zinc-blende AlAs (space group F-43m), In on Al's site, neutral, 1e20 defects/cm³ / PBEsol (partly with r²SCAN force constants) + T-matrix and Boltzmann transport (remark: the same calculation in r2SCAN missed its lab check) / mean phonon-defect scattering rate from the force-constant change alone (0.5 THz): 0.0011 ns⁻¹ / mean phonon-defect scattering rate from the force-constant change alone (1 THz): 0.025 ns⁻¹ / mean phonon-defect scattering rate from the force-constant change alone (1.5 THz): 0.30 ns⁻¹ / mean phonon-defect scattering rate from the force-constant change alone (2 THz): 5.8 ns⁻¹ / mean phonon-defect scattering rate from the force-constant change alone (3 THz): 17 ns⁻¹ / mean phonon-defect scattering rate from the force-constant change alone (4 THz): 13 ns⁻¹
beta-Ga2O3 (space group C2/m), Al on Ga's site, tetrahedral Ga site, neutral, 1e20 defects/cm³ / r²SCAN + T-matrix and Boltzmann transport (remark: this method missed its lab check; the longest shear waves are probably too slow) / mean phonon-defect scattering rate from the force-constant change alone (1 THz): 0.013 ns⁻¹
GaP, O on the P site (O_{P}), q = +1, defect density 1×10²⁰ cm⁻³, without phonon-carrier scattering / r²SCAN + T-matrix and Boltzmann transport (remark: this method missed its lab check on dopants that give free carriers; the defect's scattering is probably a little low) / mean phonon-defect scattering rate from the force-constant change alone (0.5 THz): 0.053 ns⁻¹ / mean phonon-defect scattering rate from the force-constant change alone (1 THz): 1.4 ns⁻¹ / mean phonon-defect scattering rate from the force-constant change alone (1.5 THz): 31 ns⁻¹ / mean phonon-defect scattering rate from the force-constant change alone (2 THz): 67 ns⁻¹ / mean phonon-defect scattering rate from the force-constant change alone (3 THz): 35 ns⁻¹
ZnInGaO4 (space group R3m), Mg on the Ga site (Mg_{Ga}), ordered host, 1×10²⁰ defects per cm³ in charge state -1, excluding free-carrier scattering / PBEsol (partly with r²SCAN force constants) + T-matrix and Boltzmann transport (remark: the same calculation in r2SCAN missed its lab check on dopants that give free carriers; the defect's scattering is probably a little low; the real, disordered material conducts heat much less well) / mean phonon-defect scattering rate from the force-constant change alone (0.5 THz): 0.0034 ns⁻¹ / mean phonon-defect scattering rate from the force-constant change alone (1 THz): 0.047 ns⁻¹ / mean phonon-defect scattering rate from the force-constant change alone (1.5 THz): 0.21 ns⁻¹ / mean phonon-defect scattering rate from the force-constant change alone (2 THz): 0.90 ns⁻¹ / mean phonon-defect scattering rate from the force-constant change alone (3 THz): 8.0 ns⁻¹ / mean phonon-defect scattering rate from the force-constant change alone (4 THz): 12 ns⁻¹
InAs, Sn on the As site (Sn_{As}), q = -1, defect density 1×10²⁰ cm⁻³, without phonon-carrier scattering / r²SCAN + T-matrix and Boltzmann transport (remark: this method missed its lab check on dopants that give free carriers; the defect's scattering is probably a little low; the host's gap nearly or wholly closes in this functional) / mean phonon-defect scattering rate from the force-constant change alone (0.5 THz): 0.035 ns⁻¹ / mean phonon-defect scattering rate from the force-constant change alone (1 THz): 1.3 ns⁻¹ / mean phonon-defect scattering rate from the force-constant change alone (1.5 THz): 55 ns⁻¹ / mean phonon-defect scattering rate from the force-constant change alone (2 THz): 28 ns⁻¹
zinc-blende SiC, Sn on the C site (Sn_{C}), electrically neutral, 1x10^20 defects/cc / PBEsol (partly with r²SCAN force constants) + T-matrix and Boltzmann transport (remark: the same calculation in r2SCAN missed its lab check) / mean phonon-defect scattering rate from the force-constant change alone (2 THz): 0.13 ns⁻¹ / mean phonon-defect scattering rate from the force-constant change alone (3 THz): 0.76 ns⁻¹ / mean phonon-defect scattering rate from the force-constant change alone (4 THz): 3.3 ns⁻¹ / mean phonon-defect scattering rate from the force-constant change alone (6 THz): 58 ns⁻¹ / mean phonon-defect scattering rate from the force-constant change alone (8 THz): 180 ns⁻¹ / mean phonon-defect scattering rate from the force-constant change alone (12 THz): 100 ns⁻¹
zinc-blende BP (space group F-43m), F on P's site, neutral, F relaxed off the site, 1e20 defects/cm³ / r²SCAN + T-matrix and Boltzmann transport (remark: this method missed its lab check) / mean phonon-defect scattering rate from the force-constant change alone (1.5 THz): 0.24 ns⁻¹ / mean phonon-defect scattering rate from the force-constant change alone (2 THz): 0.95 ns⁻¹ / mean phonon-defect scattering rate from the force-constant change alone (3 THz): 21 ns⁻¹ / mean phonon-defect scattering rate from the force-constant change alone (4 THz): 100 ns⁻¹ / mean phonon-defect scattering rate from the force-constant change alone (6 THz): 130 ns⁻¹ / mean phonon-defect scattering rate from the force-constant change alone (8 THz): 130 ns⁻¹
cubic diamond (C), substitutional F (F_{C}), neutral charge state, 1 unpaired electron, defect concentration 1 × 10²⁰ cm⁻³ / HSE06 (partly with r²SCAN force constants) + T-matrix and Boltzmann transport (remark: the same calculation in r2SCAN missed its lab check; leaves out scattering by the defect's spin or reorientation; from a small supercell, whose images affect the defect strongly) / mean phonon-defect scattering rate from the force-constant change alone (4 THz): 0.49 ns⁻¹ / mean phonon-defect scattering rate from the force-constant change alone (6 THz): 2.9 ns⁻¹ / mean phonon-defect scattering rate from the force-constant change alone (8 THz): 13 ns⁻¹ / mean phonon-defect scattering rate from the force-constant change alone (12 THz): 250 ns⁻¹ / mean phonon-defect scattering rate from the force-constant change alone (16 THz): 140 ns⁻¹ / mean phonon-defect scattering rate from the force-constant change alone (24 THz): 130 ns⁻¹
β-Si3N4 (space group P6_3/m), In on the Si site (In_{Si}), defect charge -3, off-center In resembling an interstitial next to a vacancy, scattering by free carriers excluded, 1e20 defects per cm³ / HSE06 (partly with r²SCAN force constants) + T-matrix and Boltzmann transport (remark: the same calculation in r2SCAN missed its lab check on dopants that give free carriers; the defect's scattering is probably a little low; this method makes the pure crystal's conductivity far too high) / mean phonon-defect scattering rate from the force-constant change alone (2 THz): 0.90 ns⁻¹ / mean phonon-defect scattering rate from the force-constant change alone (3 THz): 14 ns⁻¹ / mean phonon-defect scattering rate from the force-constant change alone (4 THz): 24 ns⁻¹ / mean phonon-defect scattering rate from the force-constant change alone (6 THz): 160 ns⁻¹ / mean phonon-defect scattering rate from the force-constant change alone (8 THz): 200 ns⁻¹ / mean phonon-defect scattering rate from the force-constant change alone (12 THz): 210 ns⁻¹
zinc-blende AlP (space group F-43m), Be on the Al site (Be_{Al}), q = -1, defect density 1×10²⁰ cm⁻³, without phonon-carrier scattering / HSE06 (partly with r²SCAN force constants) + T-matrix and Boltzmann transport (remark: the same calculation in r2SCAN missed its lab check on dopants that give free carriers; the defect's scattering is probably a little low) / mean phonon-defect scattering rate from the force-constant change alone (1 THz): 0.0031 ns⁻¹ / mean phonon-defect scattering rate from the force-constant change alone (1.5 THz): 0.024 ns⁻¹ / mean phonon-defect scattering rate from the force-constant change alone (2 THz): 0.11 ns⁻¹ / mean phonon-defect scattering rate from the force-constant change alone (3 THz): 0.85 ns⁻¹ / mean phonon-defect scattering rate from the force-constant change alone (4 THz): 5.0 ns⁻¹ / mean phonon-defect scattering rate from the force-constant change alone (6 THz): 4.0 ns⁻¹
BN (space group F-43m), W on the B site (W_{B}), neutral charge state, 1 unpaired electron, defect concentration 1 × 10²⁰ cm⁻³ / HSE06 (partly with r²SCAN force constants) + T-matrix and Boltzmann transport (remark: the same calculation in r2SCAN missed its lab check; leaves out scattering by the defect's spin or reorientation; from a small supercell, whose images affect the defect strongly; the force constants are rough) / mean phonon-defect scattering rate from the force-constant change alone (3 THz): 0.72 ns⁻¹ / mean phonon-defect scattering rate from the force-constant change alone (4 THz): 2.9 ns⁻¹ / mean phonon-defect scattering rate from the force-constant change alone (6 THz): 90 ns⁻¹ / mean phonon-defect scattering rate from the force-constant change alone (8 THz): 170 ns⁻¹ / mean phonon-defect scattering rate from the force-constant change alone (12 THz): 180 ns⁻¹ / mean phonon-defect scattering rate from the force-constant change alone (16 THz): 160 ns⁻¹
rutile SnO2 (space group P4_2/mnm), Hf on the Sn site (Hf_{Sn}), electrically neutral, 1x10^20 defects/cc / HSE06 (partly with r²SCAN force constants) + T-matrix and Boltzmann transport (remark: the same calculation in r2SCAN missed its lab check) / mean phonon-defect scattering rate from the force-constant change alone (1.5 THz): 0.10 ns⁻¹ / mean phonon-defect scattering rate from the force-constant change alone (2 THz): 0.45 ns⁻¹ / mean phonon-defect scattering rate from the force-constant change alone (3 THz): 28 ns⁻¹ / mean phonon-defect scattering rate from the force-constant change alone (4 THz): 19 ns⁻¹ / mean phonon-defect scattering rate from the force-constant change alone (6 THz): 6.9 ns⁻¹ / mean phonon-defect scattering rate from the force-constant change alone (8 THz): 17 ns⁻¹
monoclinic HfO2 (space group P2_1/c), Li interstitial (Li_{i}), q = +1, defect density 1×10²⁰ cm⁻³, without phonon-carrier scattering / r²SCAN + T-matrix and Boltzmann transport (remark: this method missed its lab check on dopants that give free carriers; the defect's scattering is probably a little low; the host's anharmonic force constants fit less well than usual) / mean phonon-defect scattering rate from the force-constant change alone (1.5 THz): 0.87 ns⁻¹ / mean phonon-defect scattering rate from the force-constant change alone (2 THz): 2.8 ns⁻¹ / mean phonon-defect scattering rate from the force-constant change alone (3 THz): 27 ns⁻¹ / mean phonon-defect scattering rate from the force-constant change alone (4 THz): 34 ns⁻¹ / mean phonon-defect scattering rate from the force-constant change alone (6 THz): 61 ns⁻¹ / mean phonon-defect scattering rate from the force-constant change alone (8 THz): 66 ns⁻¹
Ge, substitutional Li (Li_{Ge}), 1 × 10^20 defects per cm^3, each with charge -1 and 2 unpaired electrons, no phonon scattering by free carriers / r²SCAN + T-matrix and Boltzmann transport (remark: this method missed its lab check on dopants that give free carriers; leaves out scattering by the defect's spin or reorientation; rough, as its electronic state depends on the k-points; rough, as an atom is too loosely held to be harmonic) / mean phonon-defect scattering rate from the force-constant change alone (0.5 THz): 0.28 ns⁻¹ / mean phonon-defect scattering rate from the force-constant change alone (1 THz): 22 ns⁻¹ / mean phonon-defect scattering rate from the force-constant change alone (1.5 THz): 91 ns⁻¹ / mean phonon-defect scattering rate from the force-constant change alone (2 THz): 110 ns⁻¹ / mean phonon-defect scattering rate from the force-constant change alone (3 THz): 88 ns⁻¹ / mean phonon-defect scattering rate from the force-constant change alone (4 THz): 170 ns⁻¹
bixbyite In2O3 (space group Ia-3), Mo on In's site, C2-symmetric In site, charge +3, no free-carrier scattering, 1e20 defects/cm³ / PBEsol (partly with r²SCAN force constants) + T-matrix and Boltzmann transport (remark: the same calculation in r2SCAN missed its lab check on dopants that give free carriers; the defect's scattering is probably a little low) / mean phonon-defect scattering rate from the force-constant change alone (0.5 THz): 0.098 ns⁻¹ / mean phonon-defect scattering rate from the force-constant change alone (1 THz): 1.4 ns⁻¹ / mean phonon-defect scattering rate from the force-constant change alone (1.5 THz): 7.2 ns⁻¹ / mean phonon-defect scattering rate from the force-constant change alone (2 THz): 29 ns⁻¹ / mean phonon-defect scattering rate from the force-constant change alone (3 THz): 120 ns⁻¹ / mean phonon-defect scattering rate from the force-constant change alone (4 THz): 120 ns⁻¹
InP, Co on the In site (Co_{In}), 1 × 10^20 defects per cm^3, each with charge -1 and 3 unpaired electrons, no phonon scattering by free carriers / HSE06 (partly with r²SCAN force constants) + T-matrix and Boltzmann transport (remark: the same calculation in r2SCAN missed its lab check on dopants that give free carriers; the defect's scattering is probably a little low; leaves out scattering by the defect's spin or reorientation) / mean phonon-defect scattering rate from the force-constant change alone (0.5 THz): 0.011 ns⁻¹ / mean phonon-defect scattering rate from the force-constant change alone (1 THz): 0.22 ns⁻¹ / mean phonon-defect scattering rate from the force-constant change alone (1.5 THz): 1.4 ns⁻¹ / mean phonon-defect scattering rate from the force-constant change alone (2 THz): 12 ns⁻¹ / mean phonon-defect scattering rate from the force-constant change alone (3 THz): 8.0 ns⁻¹